Within ωB97X-D3(BJ), the transition state of the gas-phase addition Ta((CH3)3CN)(N(CH3)2)3 + BCl3 → Ta(BCl2NC(CH3)3)(N(CH3)2)3Cl (step 1 of the 2-step singlet mechanism) is found to have a B-Cl distance (bond that the reaction breaks) of 1.76 Å, a B-Cl Mayer bond order (bond that the reaction breaks) of 1.21, a Ta-Cl distance (bond that the reaction forms) of 3.28 Å, a Ta-Cl Mayer bond order (bond that the reaction forms) of 0.12, a B-N distance (bond that the reaction forms) of 2.74 Å and a B-N Mayer bond order (bond that the reaction forms) of 0.10.